1. Cu₂Al₂SeTe₃ in Cm: PBEsol enthalpy of formation -0.33 eV atom⁻¹
2. intermetallic Cs₃Rb₂CuBi₂ in R-3m: HSE06 enthalpy of formation -0.37 eV atom⁻¹
3. titanium germanide (Ti₃Ge) in Cmcm: PBEsol enthalpy of formation -0.49 eV atom⁻¹
4. intermetallic ZrPt₄HgAu₃ in Fmm2: r2SCAN enthalpy of formation -0.29 eV atom⁻¹
5. Ta₈B₃P in P422: r2SCAN enthalpy of formation -0.63 eV atom⁻¹
6. sodium lithium ruthenium oxide (Na₃LiRu₄O₈) in C2/m: r2SCAN enthalpy of formation -1.21 eV atom⁻¹
7. silver gallium sulfide (Ag₂GaS₃) in Cc: PET-OMat-S (machine-learned potential) enthalpy of formation -0.30 eV atom⁻¹
8. intermetallic Y₈RuCu₂ in C2/m: PBEsol enthalpy of formation -0.16 eV atom⁻¹